Calculated properties

r2SCAN meta-GGA predicts that AgBi2NbO6 in P21/c has an average QTAIM atomic volume of Ag of 19.7 Å3, an average QTAIM atomic volume of Bi of 18.4 Å3, an average QTAIM atomic volume of Nb of 9.0 Å3 and an average QTAIM atomic volume of O of 13.6 Å3.
r2SCAN meta-GGA gives La7YAl8O24 in Pm-3m an average QTAIM atomic volume of La of 16.5 Å3, an average QTAIM atomic volume of Y of 12.7 Å3, an average QTAIM atomic volume of Al of 3.0 Å3 and an average QTAIM atomic volume of O of 11.6 Å3.
HSE06 hybrid DFT predicts that RbTlTe5 in Cm has a calculated E_gap of 0.42 eV.
r2SCAN meta-GGA predicts that Ti3Ni4Ga2 in P-3m1 has a mean atoms-in-molecules (AIM) charge on Ti of 1.26 e, a mean atoms-in-molecules (AIM) charge on Ni of -0.82 e and a mean atoms-in-molecules (AIM) charge on Ga of -0.25 e.
r2SCAN meta-GGA gives Mg2Ag5Zn in Pbam a volume of 17.1 Å3/atom.
HSE06 hybrid DFT gives Sc2Te3 in Fddd a calculated E_gap of 0.60 eV.
r2SCAN+rVV10 predicts that Tl2MgTe2 in Ibam has a volume of 34.4 Å3/atom.
r2SCAN meta-GGA gives Sr2PdAg3 in Pmm2 a C44 of 15.0 GPa, a C55 of 18.3 GPa and a C66 of 19.9 GPa.
r2SCAN+U gives RbCuPdF5 in Pnma a Cu quadrupolar coupling constant CQ (absolute value) of 137 MHz and a highest nuclear quadrupole resonance frequency of copper of 68.6 MHz.
r2SCAN meta-GGA gives Rh2AuSi4 in R-3m an E_form of -0.38 eV per atom.
r2SCAN meta-GGA gives Sc4NiPd2 in R-3m a Drude plasma energy ħΩ_p of 3.66 eV, an rms band velocity at the Fermi level of 3.68 ×10⁵ m/s, a ρλ of 14.4 ×10⁻¹⁶ Ω m², a smallest intraband plasma frequency of 3.42 eV, a maximum plasma frequency of 3.77 eV and a ρ0λ along the best axis of 13.6 ×10⁻¹⁶ Ω m².
r2SCAN meta-GGA predicts that MoNi5Pt6 in Immm has a Drude plasma energy ħΩ_p of 3.38 eV, an rms band velocity at the Fermi level of 2.86 ×10⁵ m/s, a ρλ of 14.2 ×10⁻¹⁶ Ω m², a smallest intraband plasma frequency of 2.79 eV, a maximum plasma frequency of 3.73 eV and a ρ0λ along the best axis of 11.8 ×10⁻¹⁶ Ω m².